In3CuCo (P3m1, #156) by r2SCAN → atomic volume 18.1 Å3/atom
Au2N4TeSe (P1, #1) by r²SCAN+D3(BJ) → atomic volume 24.0 Å3/atom
Fe3As (Pm-3m) by r²SCAN+rVV10 (remark: doubtful) → atomic volume 12.6 Å3/atom
Mg3Y4Ag (P4/mmm) by PET-MAD-S 1.6 (machine-learned potential) → atomic volume 26.7 Å3/atom
InZrTe (I4/mmm, #139) by PBEsol → atomic volume 23.3 Å3/atom
Ti2ZnAl3 (P63/mmc) by r²SCAN+rVV10 → atomic volume 15.4 Å3/atom
CaBaGe (Pnma, #62) by HSE06 → atomic volume 33.7 Å3/atom
Bi4Rh2Mg (R-3m, #166) by MACE-MPA-0 (machine-learned potential) → atomic volume 25.1 Å3/atom
Cd2Cs2OSe2 (P-1, #2) by PBEsol → atomic volume 28.7 Å3/atom
Zn2SrRb2S4 (C2/m, #12) by PBEsol → atomic volume 25.7 Å3/atom
Ni5Pt6Si (Cmmm, #65) by PET-OMat-S (machine-learned potential) → atomic volume 13.3 Å3/atom
ZnBaS2 (P42/m, #84) by PBEsol → atomic volume 30.6 Å3/atom